Computed values

With transition-state theory on r²SCAN+rVV10, we obtain for Mo(CO)6 adsorbed on a full inhibitor layer of butyl(dimethylamino)dimethylsilane (bound by SiMe2(nBu)(NMe2) → SiC8H20N* + ½ H2; 2.0 per nm²), less one molecule per cell, on bare W(110) surface (1.48 nm² cell, gas at 10 Pa) (remark: not checked against measurements; its electronic state is in doubt; with estimated vibrations) a base-10 logarithm of the equilibrium fractional coverage of the intact adsorbate at 250 °C, without reactions of -7.6.
With transition-state theory on ωB97M-V//r²SCAN+rVV10, we obtain for MoO2Cl2 adsorbed on a full inhibitor layer of dichlorodimethylsilane (bound by SiMe2Cl2 + H* → SiC2H6Cl* + HCl; 2.8 per nm²), less one molecule per cell, on amorphous SiO2 with 4.1 OH per nm² (1.45 nm² cell, gas at 10 Pa) (remark: not checked against measurements; one patch of a glass that a learned potential made; the slab has a lower form; with estimated vibrations) a base-10 logarithm of the equilibrium fractional coverage of the intact adsorbate at 400 °C, without reactions of -8.1.
Calculations on (cyclopentadienyl)tris(dimethylamido)hafnium adsorbed on a full inhibitor layer of ethanol (bound by EtOH → C2H5O* + ½ H2; 5.7 per nm²), less one molecule per cell, on bare Ru(0001) surface (1.57 nm² cell, gas at 10 Pa) with transition-state theory on r²SCAN+rVV10 (remark: not checked against measurements; with estimated vibrations) yield a base-10 logarithm of the equilibrium fractional coverage of the intact adsorbate at 250 °C, without reactions of -9.4.
With transition-state theory on HSE06-D3(BJ)//r²SCAN+rVV10, we obtain for tricarbonyl(cycloheptatriene)molybdenum adsorbed on a full inhibitor layer of acetic acid (bound by AcOH + NH2* → C2H3O2* + NH3; 4.3 per nm²) on amorphous Si$_3$N$_4$ surface with 4.3 NH$_2$ nm⁻² and 4.3 NH nm⁻² (1.16 nm² cell, gas at 10 Pa) (remark: not checked against measurements; one patch of a glass that a learned potential made; the slab has a lower form; with estimated vibrations) a base-10 logarithm of the equilibrium fractional coverage of the intact adsorbate at 250 °C, without reactions of -6.4.
Calculations on MoO2Cl2 adsorbed on a full inhibitor layer of (dimethylamino)trimethylsilane (bound by SiMe3(NMe2) + H* → SiC3H9* + C2H7N; 2.7 per nm²), less one molecule per cell, on amorphous Al2O3 with 7.2 OH per nm² (1.11 nm² cell, gas at 10 Pa) with transition-state theory on rev-vdW-DF2//r²SCAN+rVV10 (remark: not checked against measurements; one patch of a glass that a learned potential made; the slab has a lower form; with estimated vibrations) yield a base-10 logarithm of the equilibrium fractional coverage of the intact adsorbate at 400 °C, without reactions of -3.9.